Relaxed structures from a DFT study of C on Sb's site at the Sb core of the 90° Shockley partial in GaSb (F-43m)

They can include metastable forms and reference structures, such as a clean host or a free molecule. Learned potentials proposed many of the starting structures, and made any amorphous part.

The defect in the dipole's cell (CGa288Sb287, charge +1), relaxed in r2SCAN:
576
Lattice="21.2393 -21.3152 0.0118 23.7565 21.3152 -0.032 0 0 17.3492" pbc="T T T"
Sb 22.116 -18.204 0.013
Ga 24.595 -17.304 0.013
Sb 16.968 -14.639 0.009
Sb 24.484 -14.646 0.008
Ga 19.477 -13.747 0.012
Ga 26.952 -13.709 0.003
Sb 11.88 -11.101 0.02
Sb 19.444 -11.083 0.008
Sb 26.92 -11.068 -0.001
Ga 21.955 -10.202 0.003
Sb 21.993 -7.539 0.005
Ga 24.505 -6.653 -0.003
Ga 31.936 -6.675 -0.001
Ga 9.307 -6.62 0.018
Ga 16.983 -6.641 0.002
Sb 9.215 -3.951 0.02
Sb 17.112 -3.977 -0.002
Ga 4.141 -3.103 0.018
Ga 19.667 -3.108 0.003
Sb 20.018 -0.458 0.002
Ga 1.22 0.451 0.03
Sb 22.863 3.102 -0.003
Sb 38.341 3.054 -0.001
Sb 15.521 3.243 0
Ga 25.391 4.001 -0.007
Ga 40.836 4.015 -0.013
Ga 18.002 4.058 0
Sb 33.1 6.582 0.017
Sb 18.069 6.692 0.005
Sb 25.508 6.661 -0.002
Ga 28.032 7.535 0.002
Ga 35.624 7.515 -0.008
Ga 20.556 7.563 -0.002
Sb 20.575 10.211 0.002
Sb 28.068 10.203 0
Ga 15.599 11.052 0.019
Ga 23.064 11.105 -0.007
Ga 30.585 11.093 0.012
Sb 23.019 13.764 -0.012
Sb 30.558 13.767 -0.004
Ga 18.037 14.576 -0.023
Ga 25.514 14.651 -0.011
Sb 25.397 17.313 -0.02
Sb 3.764 -0.444 0.096
Ga 8.596 0.44 0.081
Ga 33.077 3.88 0.052
Sb 15.569 13.685 0.059
Ga 34.433 -3.307 0.165
Ga 14.953 0.68 0.335
Sb 34.97 -0.721 0.683
Ga 12.662 0.669 1.339
Sb 37.608 -0.669 1.911
Sb 13.236 -3.855 2.008
Sb 11.877 3.161 2.025
Sb 30.622 -11.092 2.144
Ga 13.176 -6.548 2.098
Ga 30.815 -3.182 2.125
Ga 23.445 -3.103 2.146
Ga 15.869 -3.037 2.149
Sb 31.111 -0.521 2.109
Sb 23.745 -0.448 2.147
Ga 26.297 0.444 2.085
Ga 42.497 0.466 2.135
Sb 26.65 3.092 2.148
Ga 29.228 3.93 2.146
Ga 7.032 4.061 2.122
Ga 14.286 4.169 2.125
Ga 9.416 7.597 2.102
Sb 21.614 17.289 2.133
Ga 24.093 18.189 2.139
Sb 18.379 -18.196 2.176
Ga 20.87 -17.294 2.181
Sb 20.744 -14.639 2.177
Sb 28.184 -14.615 2.154
Ga 15.653 -13.795 2.179
Ga 23.238 -13.754 2.173
Sb 15.651 -11.104 2.171
Sb 23.198 -11.097 2.171
Ga 33.121 -10.27 2.157
Ga 10.623 -10.166 2.193
Ga 18.175 -10.204 2.179
Ga 25.688 -10.202 2.171
Sb 25.721 -7.55 2.168
Sb 33.1 -7.648 2.159
Sb 10.637 -7.465 2.181
Sb 18.218 -7.528 2.186
Ga 20.749 -6.656 2.176
Ga 28.219 -6.682 2.152
Sb 5.447 -3.968 2.197
Sb 20.903 -3.991 2.175
Sb 28.318 -4.027 2.158
Ga 37.979 -3.284 2.16
Ga 7.96 -3.022 2.23
Sb 16.413 -0.416 2.247
Ga 18.91 0.448 2.204
Ga 5.074 0.459 2.248
Sb 4.593 3.105 2.171
Sb 19.155 3.105 2.174
Ga 36.929 3.853 2.163
Ga 21.655 3.996 2.171
Sb 29.307 6.614 2.157
Sb 36.883 6.565 2.154
Sb 21.768 6.655 2.17
Sb 14.339 6.785 2.156
Ga 31.847 7.49 2.2
Ga 16.845 7.563 2.172
Ga 24.269 7.553 2.168
Sb 16.844 10.196 2.184
Sb 24.306 10.217 2.167
Sb 31.871 10.19 2.177
Ga 19.324 11.089 2.166
Ga 26.815 11.103 2.169
Sb 19.279 13.738 2.162
Sb 26.786 13.772 2.162
Ga 21.756 14.634 2.157
Ga 29.295 14.678 2.168
Sb 23.762 20.852 2.155
Ga 35.581 -6.823 2.274
Sb 34.29 2.993 2.283
Sb 35.537 -4.195 2.364
Sb 7.665 -0.356 2.414
Ga 33.554 0.423 2.602
Sb 12.67 -0.37 3.872
Ga 12.077 -2.97 4.227
Sb 41.213 -0.468 4.243
Ga 29.889 0.419 4.241
Ga 38.635 0.444 4.194
Ga 10.676 4.111 4.227
Sb 22.12 -18.203 4.35
Sb 16.965 -14.651 4.343
Sb 24.474 -14.652 4.344
Ga 19.475 -13.759 4.344
Ga 26.955 -13.763 4.338
Sb 19.445 -11.095 4.342
Sb 26.904 -11.117 4.337
Ga 14.395 -10.157 4.33
Ga 21.953 -10.213 4.34
Ga 29.388 -10.249 4.322
Sb 21.996 -7.552 4.339
Sb 29.381 -7.618 4.331
Sb 14.416 -7.461 4.304
Ga 31.881 -6.841 4.335
Ga 24.502 -6.659 4.336
Sb 31.865 -4.228 4.338
Sb 24.631 -4.002 4.334
Ga 19.662 -3.088 4.35
Ga 27.138 -3.114 4.33
Sb 27.396 -0.461 4.302
Ga 1.237 0.457 4.327
Sb 15.432 3.129 4.28
Sb 22.883 3.098 4.334
Sb 38.313 3.09 4.318
Sb 8.203 3.23 4.324
Ga 17.926 3.989 4.333
Ga 25.414 3.991 4.324
Ga 40.835 4.002 4.306
Sb 18.033 6.644 4.342
Sb 10.65 6.741 4.257
Sb 25.525 6.658 4.329
Ga 20.525 7.534 4.333
Ga 28.055 7.53 4.33
Ga 35.629 7.503 4.334
Ga 13.126 7.61 4.337
Sb 13.108 10.231 4.341
Sb 20.554 10.189 4.334
Sb 28.096 10.213 4.329
Ga 23.044 11.09 4.333
Ga 30.614 11.133 4.336
Sb 23.004 13.751 4.329
Sb 30.62 13.827 4.328
Ga 18.046 14.591 4.345
Ga 25.498 14.638 4.326
Sb 25.36 17.298 4.316
Ga 20.388 18.192 4.311
Ga 24.599 -17.302 4.352
Sb 11.884 -11.108 4.354
Ga 16.964 -6.603 4.352
Ga 9.388 -6.502 4.358
Sb 39.195 -4.076 4.36
Sb 17.075 -3.929 4.363
Sb 9.41 -3.788 4.359
Ga 4.099 -3.12 4.351
Sb 3.747 -0.456 4.352
Sb 20.005 -0.437 4.423
Ga 22.559 0.444 4.359
Ga 15.152 0.451 4.393
Sb 30.447 3.039 4.357
Sb 33.095 6.583 4.403
Ga 15.615 11.03 4.366
Sb 15.596 13.655 4.406
Ga 34.279 -3.304 4.535
Ga 33.064 3.883 4.461
Ga 8.782 0.662 4.684
Sb 33.802 -0.708 5.063
Ga 11.068 0.653 5.693
Sb 31.16 -0.692 6.276
Sb 37.656 -0.512 6.431
Ga 42.479 0.452 6.417
Sb 11.823 3.145 6.376
Ga 9.425 7.584 6.447
Sb 18.353 -18.206 6.513
Ga 20.851 -17.307 6.517
Sb 20.733 -14.649 6.518
Sb 28.182 -14.607 6.523
Ga 23.23 -13.765 6.516
Ga 15.7 -13.743 6.511
Sb 15.674 -11.07 6.496
Sb 23.187 -11.107 6.513
Sb 30.625 -11.095 6.492
Ga 10.624 -10.172 6.522
Ga 18.195 -10.193 6.51
Ga 25.678 -10.217 6.504
Ga 33.113 -10.24 6.526
Sb 25.703 -7.568 6.51
Sb 33.1 -7.618 6.533
Sb 10.636 -7.473 6.522
Sb 18.236 -7.527 6.504
Ga 20.763 -6.655 6.508
Ga 28.201 -6.718 6.514
Ga 13.17 -6.552 6.492
Sb 28.268 -4.075 6.515
Sb 5.42 -4 6.508
Sb 20.917 -3.996 6.514
Sb 13.224 -3.856 6.478
Ga 37.939 -3.179 6.513
Ga 23.459 -3.108 6.528
Ga 7.922 -3.047 6.506
Ga 15.822 -3.001 6.548
Sb 23.773 -0.456 6.521
Ga 26.286 0.459 6.505
Sb 4.591 3.119 6.511
Sb 19.131 3.095 6.505
Sb 26.633 3.104 6.509
Ga 14.302 4.031 6.471
Ga 21.645 3.983 6.494
Ga 29.195 3.955 6.519
Ga 37.035 3.982 6.527
Ga 7.044 4.073 6.521
Sb 21.761 6.647 6.5
Sb 29.295 6.632 6.515
Sb 14.317 6.685 6.502
Sb 36.949 6.652 6.502
Ga 16.815 7.528 6.513
Ga 24.267 7.539 6.495
Ga 31.824 7.53 6.542
Sb 16.834 10.168 6.537
Sb 24.303 10.204 6.497
Sb 31.863 10.216 6.515
Ga 19.319 11.06 6.506
Ga 26.812 11.087 6.494
Sb 19.288 13.708 6.504
Sb 26.775 13.755 6.491
Ga 21.755 14.64 6.497
Ga 29.282 14.651 6.49
Sb 21.622 17.3 6.497
Ga 24.103 18.2 6.492
Sb 23.788 20.867 6.464
Ga 35.59 -6.808 6.579
Sb 35.544 -4.179 6.649
Ga 30.759 -3.29 6.553
Sb 7.333 -0.428 6.616
Ga 4.851 0.456 6.557
Ga 18.684 0.452 6.579
Sb 34.519 3.049 6.636
Sb 16.078 -0.338 6.733
Ga 35.228 0.472 6.955
Sb 11.064 -0.407 8.207
Sb 14.445 -7.512 8.639
Ga 11.722 -3.003 8.552
Sb 27.582 -0.469 8.611
Sb 41.374 -0.471 8.625
Ga 30.191 0.354 8.617
Ga 38.892 0.427 8.552
Ga 10.693 4.099 8.561
Sb 10.643 6.728 8.616
Sb 22.116 -18.203 8.688
Ga 24.595 -17.304 8.688
Sb 16.97 -14.637 8.686
Sb 24.484 -14.646 8.685
Ga 19.479 -13.746 8.689
Ga 26.953 -13.709 8.679
Sb 11.881 -11.099 8.695
Sb 19.445 -11.081 8.686
Sb 26.92 -11.068 8.677
Ga 14.403 -10.192 8.668
Ga 21.956 -10.2 8.684
Ga 29.411 -10.188 8.66
Sb 21.995 -7.538 8.685
Sb 29.438 -7.548 8.688
Ga 24.507 -6.652 8.685
Ga 31.941 -6.684 8.706
Ga 9.307 -6.62 8.691
Ga 16.983 -6.641 8.674
Sb 39.142 -4.099 8.689
Sb 9.214 -3.951 8.691
Sb 17.112 -3.977 8.668
Sb 24.686 -3.993 8.709
Ga 4.141 -3.103 8.693
Ga 19.666 -3.107 8.674
Ga 27.23 -3.114 8.732
Sb 20.017 -0.457 8.675
Ga 1.22 0.451 8.706
Ga 22.533 0.454 8.658
Sb 30.495 3.022 8.668
Sb 8.268 3.12 8.662
Sb 22.863 3.103 8.67
Sb 38.344 3.056 8.681
Sb 15.521 3.243 8.675
Ga 25.39 4.001 8.671
Ga 40.838 4.016 8.665
Ga 18.002 4.057 8.674
Sb 33.1 6.588 8.7
Sb 18.069 6.691 8.681
Sb 25.507 6.662 8.672
Ga 28.032 7.535 8.675
Ga 35.625 7.518 8.669
Ga 13.118 7.609 8.669
Ga 20.556 7.563 8.671
Sb 13.093 10.247 8.699
Sb 20.575 10.211 8.676
Sb 28.068 10.204 8.671
Ga 15.599 11.051 8.703
Ga 23.064 11.105 8.667
Ga 30.585 11.093 8.685
Sb 15.57 13.683 8.745
Sb 23.019 13.764 8.665
Sb 30.557 13.767 8.669
Ga 18.038 14.577 8.664
Ga 25.515 14.652 8.663
Sb 25.397 17.314 8.656
Ga 20.352 18.174 8.672
Sb 31.935 -4.047 8.843
Sb 3.764 -0.444 8.773
Ga 8.595 0.44 8.757
Ga 33.079 3.888 8.753
Ga 34.444 -3.292 8.872
Ga 14.952 0.68 9.007
Sb 34.965 -0.7 9.375
Ga 12.661 0.667 10.013
Sb 37.604 -0.663 10.589
Sb 13.232 -3.856 10.68
Sb 11.878 3.159 10.701
Sb 28.189 -14.604 10.831
Sb 15.649 -11.105 10.846
Sb 23.204 -11.094 10.849
Sb 30.626 -11.073 10.826
Ga 13.175 -6.548 10.771
Ga 23.409 -3.099 10.842
Ga 15.863 -3.04 10.817
Sb 23.737 -0.446 10.824
Ga 26.292 0.446 10.774
Ga 42.501 0.469 10.814
Sb 4.596 3.111 10.846
Sb 19.155 3.105 10.846
Sb 26.645 3.096 10.827
Ga 36.926 3.853 10.844
Ga 21.653 3.998 10.842
Ga 29.218 3.951 10.837
Ga 7.035 4.07 10.799
Ga 14.29 4.158 10.807
Sb 29.302 6.629 10.836
Sb 36.882 6.565 10.831
Sb 21.769 6.656 10.842
Sb 14.346 6.772 10.847
Ga 9.42 7.612 10.781
Ga 24.269 7.556 10.84
Sb 24.307 10.219 10.84
Ga 19.329 11.085 10.844
Ga 26.815 11.108 10.839
Sb 19.281 13.733 10.844
Sb 26.788 13.775 10.835
Ga 21.757 14.633 10.836
Ga 29.297 14.679 10.842
Sb 21.633 17.289 10.825
Ga 24.107 18.193 10.822
Sb 23.767 20.856 10.834
Sb 18.383 -18.193 10.853
Ga 20.874 -17.291 10.858
Sb 20.748 -14.637 10.854
Ga 15.651 -13.795 10.854
Ga 23.242 -13.75 10.851
Ga 10.623 -10.165 10.867
Ga 18.172 -10.205 10.854
Ga 25.694 -10.196 10.852
Ga 33.094 -10.17 10.884
Sb 10.636 -7.464 10.855
Sb 18.212 -7.529 10.86
Sb 25.723 -7.549 10.85
Sb 33.045 -7.524 10.943
Ga 35.557 -6.802 10.935
Ga 20.741 -6.657 10.851
Ga 28.214 -6.671 10.867
Sb 5.451 -3.967 10.87
Sb 20.878 -3.991 10.857
Sb 28.439 -4.033 10.913
Ga 37.901 -3.283 10.889
Ga 7.964 -3.022 10.903
Sb 31.15 -0.675 10.863
Sb 16.411 -0.42 10.918
Ga 18.907 0.448 10.876
Ga 5.077 0.463 10.924
Ga 31.844 7.498 10.878
Ga 16.848 7.565 10.85
Sb 16.848 10.198 10.866
Sb 31.87 10.196 10.852
Sb 34.292 2.982 10.97
Sb 35.434 -4.185 11.115
Sb 7.666 -0.356 11.089
Ga 31.042 -3.426 11.344
Ga 33.536 0.412 11.316
Sb 12.671 -0.372 12.546
Ga 12.077 -2.972 12.902
Sb 41.209 -0.464 12.918
Ga 29.896 0.417 12.895
Ga 38.631 0.448 12.866
Ga 10.677 4.113 12.901
Sb 10.653 6.744 12.932
Sb 22.132 -18.191 13.025
Ga 24.612 -17.283 13.026
Sb 16.965 -14.65 13.017
Sb 24.496 -14.628 13.019
Ga 19.475 -13.758 13.018
Ga 26.978 -13.718 13.013
Sb 11.881 -11.109 13.029
Sb 19.443 -11.096 13.017
Sb 26.953 -11.06 13.012
Ga 14.391 -10.159 13.005
Ga 21.951 -10.213 13.014
Ga 29.446 -10.148 12.998
Sb 21.988 -7.553 13.014
Sb 14.412 -7.463 12.979
Sb 29.501 -7.496 13.008
Ga 24.49 -6.659 13.01
Ga 16.958 -6.605 13.027
Ga 9.389 -6.501 13.033
Ga 31.881 -6.226 13.019
C 31.902 -4.189 13.039
Sb 39.189 -4.081 13.035
Sb 24.617 -4.003 13.007
Sb 17.056 -3.93 13.038
Sb 9.411 -3.787 13.034
Ga 4.11 -3.117 13.026
Ga 19.634 -3.086 13.024
Ga 27.127 -3.14 13.003
Sb 3.752 -0.454 13.028
Sb 27.401 -0.477 12.972
Ga 22.548 0.45 13.031
Ga 1.244 0.467 13.004
Sb 30.44 3.038 13.027
Sb 15.439 3.114 12.954
Sb 22.877 3.103 13.007
Sb 38.316 3.093 12.993
Sb 8.205 3.232 12.999
Ga 17.929 3.987 13.008
Ga 25.405 3.999 12.997
Ga 40.837 4.004 12.981
Sb 18.038 6.642 13.017
Sb 25.522 6.666 13.003
Ga 20.53 7.531 13.008
Ga 28.048 7.55 13.001
Ga 35.626 7.503 13.009
Ga 13.123 7.623 13.012
Sb 13.107 10.25 13.016
Sb 20.56 10.185 13.008
Sb 28.093 10.227 13.003
Ga 15.614 11.05 13.04
Ga 23.049 11.089 13.008
Ga 30.614 11.139 13.011
Sb 23.009 13.749 13.004
Sb 30.622 13.831 13.003
Ga 18.032 14.586 13.019
Ga 25.502 14.638 13.001
Sb 25.375 17.299 12.993
Ga 20.382 18.198 12.986
Sb 19.996 -0.437 13.096
Ga 15.155 0.44 13.068
Ga 33.054 3.884 13.132
Sb 33.092 6.584 13.077
Sb 15.574 13.673 13.077
Ga 33.797 -3.512 13.191
Ga 8.783 0.663 13.358
Sb 33.756 -0.81 13.727
Ga 11.069 0.652 14.367
Ga 30.946 -3.487 14.695
Sb 31.127 -0.797 14.879
Sb 11.824 3.144 15.049
Sb 33.052 -7.499 15.113
Ga 28.191 -6.716 15.15
Sb 28.38 -4.088 15.113
Ga 37.85 -3.181 15.129
Sb 37.643 -0.511 15.097
Ga 42.478 0.454 15.089
Ga 14.306 4.02 15.139
Ga 9.43 7.598 15.116
Sb 23.789 20.871 15.136
Sb 18.356 -18.204 15.186
Ga 20.854 -17.305 15.191
Sb 20.736 -14.647 15.191
Sb 28.188 -14.596 15.195
Ga 23.232 -13.763 15.188
Ga 15.693 -13.75 15.185
Sb 15.669 -11.076 15.17
Sb 23.192 -11.106 15.184
Sb 30.632 -11.078 15.16
Ga 10.623 -10.171 15.197
Ga 18.19 -10.196 15.183
Ga 25.682 -10.215 15.173
Ga 33.089 -10.144 15.151
Sb 25.7 -7.57 15.177
Sb 10.635 -7.472 15.198
Sb 18.229 -7.531 15.179
Ga 20.754 -6.657 15.181
Ga 13.17 -6.552 15.168
Sb 35.43 -4.169 15.23
Sb 5.425 -3.999 15.186
Sb 20.891 -3.997 15.18
Sb 13.221 -3.857 15.156
Ga 23.422 -3.105 15.179
Ga 7.926 -3.046 15.183
Ga 15.817 -3.003 15.229
Sb 23.762 -0.455 15.188
Ga 4.854 0.461 15.232
Ga 26.275 0.463 15.155
Sb 4.596 3.125 15.185
Sb 19.131 3.094 15.182
Sb 26.626 3.109 15.175
Ga 21.644 3.984 15.171
Ga 29.18 3.984 15.166
Ga 37.021 3.967 15.196
Ga 7.047 4.082 15.194
Sb 21.763 6.648 15.177
Sb 36.941 6.641 15.175
Sb 14.325 6.673 15.16
Sb 29.288 6.653 15.18
Ga 16.817 7.531 15.184
Ga 24.268 7.541 15.172
Ga 31.822 7.535 15.214
Sb 16.837 10.173 15.204
Sb 24.304 10.205 15.174
Sb 31.862 10.219 15.189
Ga 19.324 11.057 15.178
Ga 26.812 11.09 15.172
Sb 19.288 13.704 15.171
Sb 26.777 13.756 15.168
Ga 21.754 14.639 15.168
Ga 29.284 14.652 15.166
Sb 21.634 17.301 15.158
Ga 24.112 18.204 15.161
Ga 35.567 -6.791 15.262
Sb 7.335 -0.428 15.29
Ga 18.683 0.451 15.256
Sb 34.509 3.013 15.289
Sb 16.078 -0.341 15.411
Ga 35.193 0.419 15.59
Sb 11.066 -0.406 16.882
Sb 31.929 -4.035 17.22
Ga 11.722 -3.002 17.23
Ga 30.16 0.375 17.172
Ga 38.882 0.424 17.219
Ga 10.693 4.098 17.232
Ga 14.402 -10.194 17.343
Ga 29.412 -10.19 17.33
Sb 29.438 -7.55 17.33
Sb 14.445 -7.513 17.315
Sb 39.13 -4.1 17.287
Sb 24.683 -3.995 17.324
Ga 27.224 -3.118 17.289
Sb 27.566 -0.469 17.26
Sb 41.367 -0.471 17.294
Ga 22.534 0.453 17.331
Sb 30.486 3.036 17.29
Sb 8.269 3.12 17.333
Sb 10.643 6.728 17.283
Ga 13.119 7.607 17.308
Sb 13.095 10.245 17.298
Ga 20.342 18.173 17.311
